Calculated properties

[PET-OMat (a learned potential that was trained on PBE), at its own relaxed structure and not DFT's] full-Heusler TiRu2Ge: energy of formation = -0.68 eV per atom
[PBE+D3] C16 copper dialuminide: energy of formation = -0.14 eV per atom [lab value: formation enthalpy = -9.75 kcal/mol (298 K)]
[B3LYP] Bi4Pd3Ce3 in No. 220: energy of formation = -0.99 eV per atom
[revTPSS] HoPt2 in Fd-3m: energy of formation = -1.08 eV per atom